DFT results

compound, space group, functional, remark, formation energy [eV per atom]
zero-dimensional perovskite Cs4PbBr6, R-3c, r2SCAN, doubtful: it includes the strain energy of another functional's geometry, -1.9